{"compound": "face-centered cubic Pt", "system": "lattice vacancy neighboring a substitutional Zn dopant (VPt–ZnPt), ground-state configuration along the migration path", "method": "RPBE", "remark": "a rival form or path lies close; the same calculation in PBEsol missed its lab check", "defect relaxation volume [Å3]": -8.6}
{"compound": "zinc-blende GaAs", "space_group": "#216", "system": "substitutional Si impurity at the Ga site neighboring a substitutional N impurity at the As site (SiGa–NAs), lowest-energy configuration for each charge state", "method": "DFT-r2SCAN", "relaxation volume of the defect with charge -1, electron chemical potential at the VBM [Å3]": -24.2, "charge-state -1 relaxation volume, Fermi level pinned to the conduction band edge [Å3]": -41.9, "lowest (most negative or least positive) strain derivative of the formation energy among defect orientations, (001) biaxial tension, charge state -1, Fermi level at the valence band maximum [meV/%]": 98, "max. slope of formation energy vs. (001) biaxial tensile strain across orientational variants of the defect, q = -1, EF = VBM [meV/%]": 180, "strain sensitivity of the defect formation energy under [110] uniaxial tensile stress, signed minimum over orientations (q = -1, Fermi level at VBM) [meV/%]": -27, "maximum strain derivative of the defect formation energy over orientations, uniaxial tension along [110], charge state -1, Fermi level at the VBM [meV/%]": 124}
{"compound": "c-BAs", "system": "B-site vacancy neighboring a substitutional Be impurity at the B site (VB–BeB), lowest-energy configuration for each charge state", "method": "HSEsol", "remark": "the spin is unsure; not checked against measurements", "relaxation volume of the defect with charge -1, electron chemical potential at the VBM [Å3]": 1.5, "charge-state -1 relaxation volume, Fermi level pinned to the conduction band edge [Å3]": 2.5, "lowest (most negative or least positive) strain derivative of the formation energy among defect orientations, (001) biaxial tension, charge state -1, Fermi level at the valence band maximum [meV/%]": -113, "max. slope of formation energy vs. (001) biaxial tensile strain across orientational variants of the defect, q = -1, EF = VBM [meV/%]": 161, "strain sensitivity of the defect formation energy under [110] uniaxial tensile stress, signed minimum over orientations (q = -1, Fermi level at VBM) [meV/%]": -60, "maximum strain derivative of the defect formation energy over orientations, uniaxial tension along [110], charge state -1, Fermi level at the VBM [meV/%]": 161}
{"compound": "cubic BN", "system": "substitutional C impurity at the B site neighboring a substitutional C impurity at the B site (CB–CB), lowest-energy configuration for each charge state", "method": "DFT-HSE06", "remark": "the pair may not be bound; not checked against measurements", "relaxation volume of the defect with charge +2, electron chemical potential at the VBM [Å3]": -2.0, "charge-state +2 relaxation volume, Fermi level pinned to the conduction band edge [Å3]": -1.0, "lowest (most negative or least positive) strain derivative of the formation energy among defect orientations, (001) biaxial tension, charge state +2, Fermi level at the valence band maximum [meV/%]": 76, "max. slope of formation energy vs. (001) biaxial tensile strain across orientational variants of the defect, q = +2, EF = VBM [meV/%]": 89, "strain sensitivity of the defect formation energy under [110] uniaxial tensile stress, signed minimum over orientations (q = +2, Fermi level at VBM) [meV/%]": 38, "maximum strain derivative of the defect formation energy over orientations, uniaxial tension along [110], charge state +2, Fermi level at the VBM [meV/%]": 49}
{"compound": "4H-SiC", "system": "O interstitial defect neighboring a substitutional Ti impurity at the Si site (O(i)–Ti(Si)), lowest-energy configuration for each charge state", "method": "DD-r²SCAN", "remark": "not checked against measurements", "relaxation volume of the defect with charge 0 [Å3]": 14.9, "dE_f/dε for biaxial strain in the (001) plane, tension positive, q = 0 [meV/%]": -252, "strain derivative of the defect formation energy for uniaxial stress along [100] (tensile strain positive), charge state 0, minimum over defect orientations [meV/%]": -119, "strain derivative of the defect formation energy for uniaxial stress along [100] (tensile strain positive), charge state 0, maximum over defect orientations [meV/%]": -63}
{"compound": "alpha-Al2O3", "system": "native O interstitial neighboring a substitutional Ge impurity at the Al site (O(i)–Ge(Al)), lowest-energy configuration for each charge state", "method": "DD-r²SCAN", "remark": "not checked against measurements", "relaxation volume of the defect with charge -1, electron chemical potential at the VBM [Å3]": 10.0, "charge-state -1 relaxation volume, Fermi level pinned to the conduction band edge [Å3]": 1.9, "dΔE_f/dε for (001) in-plane biaxial strain (positive in tension), q = -1, εF = 0 at the VBM [meV/%]": -419, "strain sensitivity of the defect formation energy under [100] uniaxial tensile stress, signed minimum over orientations (q = -1, Fermi level at VBM) [meV/%]": -162, "maximum strain derivative of the defect formation energy over orientations, uniaxial tension along [100], charge state -1, Fermi level at the VBM [meV/%]": -128}
{"compound": "alpha-GaN", "system": "substitutional Mg impurity at the Ga site neighboring a substitutional Mg impurity at the Ga site (MgGa–MgGa), lowest-energy configuration for each charge state", "method": "HSEsol", "remark": "the pair may not be bound; not checked against measurements", "relaxation volume of the defect with charge -2, electron chemical potential at the VBM [Å3]": 6.7, "charge-state -2 relaxation volume, Fermi level pinned to the conduction band edge [Å3]": -5.1, "dΔE_f/dε for (001) in-plane biaxial strain (positive in tension), q = -2, εF = 0 at the VBM [meV/%]": -105, "strain sensitivity of the defect formation energy under [100] uniaxial tensile stress, signed minimum over orientations (q = -2, Fermi level at VBM) [meV/%]": -36, "maximum strain derivative of the defect formation energy over orientations, uniaxial tension along [100], charge state -2, Fermi level at the VBM [meV/%]": -34}
{"compound": "rhombohedral LaAlO3", "space_group": "R-3c", "system": "N on O's site next to N on O's site, in its lowest form at each charge", "method": "DFT-r2SCAN", "remark": "rough, as the host's stress is far from linear; not checked against measurements", "relaxation volume of the defect with charge +2, electron chemical potential at the VBM [Å3]": 10.0, "charge-state +2 relaxation volume, Fermi level pinned to the conduction band edge [Å3]": 8.1}
{"compound": "monoclinic ZrO2", "system": "substitutional N impurity at the O site neighboring a substitutional Ga impurity at the Zr site (NO–GaZr), lowest-energy configuration for each charge state", "method": "DD-r²SCAN", "remark": "not checked against measurements", "relaxation volume of the defect with charge +3, electron chemical potential at the VBM [Å3]": 3.7, "charge-state +3 relaxation volume, Fermi level pinned to the conduction band edge [Å3]": 4.6}
{"compound": "ZrSiO4", "space_group": "#141", "system": "substitutional N impurity at the O site neighboring a substitutional F impurity at the O site (NO–FO), lowest-energy configuration for each charge state", "method": "DFT-r2SCAN", "remark": "not checked against measurements", "relaxation volume of the defect with charge 0 [Å3]": 3.1, "dE_f/dε for biaxial strain in the (001) plane, tension positive, q = 0 [meV/%]": -50, "strain derivative of the defect formation energy for uniaxial stress along [100] (tensile strain positive), charge state 0, minimum over defect orientations [meV/%]": -47, "strain derivative of the defect formation energy for uniaxial stress along [100] (tensile strain positive), charge state 0, maximum over defect orientations [meV/%]": -1}
{"compound": "HfO2", "space_group": "#29", "system": "substitutional Y impurity at the Hf site neighboring a substitutional La impurity at the Hf site (YHf–LaHf), lowest-energy configuration for each charge state", "method": "DD-r²SCAN", "remark": "the pair may not be bound; not checked against measurements", "relaxation volume of the defect with charge -2, electron chemical potential at the VBM [Å3]": 22.6, "charge-state -2 relaxation volume, Fermi level pinned to the conduction band edge [Å3]": 18.9, "dΔE_f/dε for (001) in-plane biaxial strain (positive in tension), q = -2, εF = 0 at the VBM [meV/%]": -437, "formation energy change per unit tensile strain under [100] uniaxial stress, q = -2, EF at the valence band maximum [meV/%]": -83}
{"compound": "zinc-blende ZnS", "space_group": "#216", "system": "H interstitial defect neighboring a substitutional Ag impurity at the Zn site (H(i)–Ag(Zn)), lowest-energy configuration for each charge state", "method": "DD-r²SCAN", "remark": "not checked against measurements", "relaxation volume of the defect with charge +1, electron chemical potential at the VBM [Å3]": 17.4, "charge-state +1 relaxation volume, Fermi level pinned to the conduction band edge [Å3]": 27.2, "lowest (most negative or least positive) strain derivative of the formation energy among defect orientations, (001) biaxial tension, charge state +1, Fermi level at the valence band maximum [meV/%]": -100, "max. slope of formation energy vs. (001) biaxial tensile strain across orientational variants of the defect, q = +1, EF = VBM [meV/%]": -54, "strain sensitivity of the defect formation energy under [110] uniaxial tensile stress, signed minimum over orientations (q = +1, Fermi level at VBM) [meV/%]": -69, "maximum strain derivative of the defect formation energy over orientations, uniaxial tension along [110], charge state +1, Fermi level at the VBM [meV/%]": -8}